First-principles data

We ran r2SCAN meta-GGA on a Ge_2Si≡Ge• centre near the interface of SiO2 on relaxed Si0.25Ge0.75(001) (0.5 Å into the Si0.25Ge0.75 from interface 2, total charge +1, reaction: Ge-H + H on an anion → bare Ge + H2) (remark: one path at one site in one model; the same calculation in HSE06 missed its lab check) and found that its energy of the initial state relative to the neutral dangling bond alone, H2 in the gas and a hole at the valence edge of Si0.25Ge0.75 is 0.49 eV, its energy of the transition state relative to the neutral dangling bond alone, H2 in the gas and a hole at the valence edge of Si0.25Ge0.75 is 0.84 eV and its energy of the final state relative to the neutral dangling bond alone, H2 in the gas and a hole at the valence edge of Si0.25Ge0.75 is 0.49 eV.